Computed values

Q: What does HSE06 give for LaCoP in I4_1md, No. 109 (remark: doubtful: a missing or small moment may come from starting with too little spin, or none)?
A: The formation energy per atom is -0.86 eV/atom.